Simulation summary

DFT-r2SCAN predicts that Hf3Cr2In3 intermetallic [Immm, #71] (ferromagnetic (110) sheets with alternating magnetization) has a D(E) averaged from about 0.4 eV below to about 0.4 eV above E_F of 0.709 states/eV per atom and a largest local spin magnetic moment μ_spin of 3.022 μ_B.
DFT-PBEsol predicts that zirconium germanide (Zr3Ge4) [Cmcm, #63] ((100) biaxial strain, ε = +2%) has a D(E) averaged from about 0.4 eV below to about 0.4 eV above E_F of 0.424 states/eV per atom, an E_strain of 9.145 meV/atom and a mean in-plane normal stress in the tension-positive convention of 3.883 GPa.
DFT-HSE06 gives La2AsTe [Cmme, #67] a D(E) averaged from about 0.4 eV below to about 0.4 eV above E_F of 0.350 states/eV per atom.
SOGGA predicts that Mn2Co3Al intermetallic [P-3m1, #164] has a D(E) averaged from about 0.4 eV below to about 0.4 eV above E_F of 0.683 states/eV per atom, a DOS spin polarization near E_F of 77.03 % and a largest local spin magnetic moment μ_spin of 2.628 μ_B.
LAK gives hafnium palladium germanide (Hf4Pd7Ge6) [Im-3m, #229] (pressurized to 2.5 GPa) a D(E) averaged from about 0.4 eV below to about 0.4 eV above E_F of 0.612 states/eV per atom.
DFT-HSE06 gives Cd2Sn2HgTe5 [P1] a D(E) averaged from about 0.4 eV below to about 0.4 eV above E_F of 0.220 states/eV per atom.
HISS gives yttrium copper arsenide (Y2Cu4As5) [I4/mmm, #139] ([110] axis strained uniaxially by -0.8%) a D(E) averaged from about 0.4 eV below to about 0.4 eV above E_F of 0.232 states/eV per atom.
BEEF-vdW gives MoGa12 [Im-3] a D(E) averaged from about 0.4 eV below to about 0.4 eV above E_F of 0.352 states/eV per atom.
DFT-PBEsol predicts that La2YNi9 intermetallic [R-3m, #166] has a D(E) averaged from about 0.4 eV below to about 0.4 eV above E_F of 0.964 states/eV per atom.
DFT-r2SCAN predicts that zirconium platinum nickel silicide (Zr2PtNiSi4) [Cmc21, #36] ((001) biaxial strain, ε = +1.5%) has a D(E) averaged from about 0.4 eV below to about 0.4 eV above E_F of 0.468 states/eV per atom, an E_strain of 4.900 meV/atom and a mean in-plane normal stress in the tension-positive convention of 3.294 GPa.
DFT-r2SCAN predicts that Cd2SnHg3Te6 [Cm] (at 6 GPa) has a D(E) averaged from about 0.4 eV below to about 0.4 eV above E_F of 0.277 states/eV per atom.
vdW-DF-C09 predicts that Sc2IrNi2Pt intermetallic [C2/c, #15] has a D(E) averaged from about 0.4 eV below to about 0.4 eV above E_F of 0.866 states/eV per atom.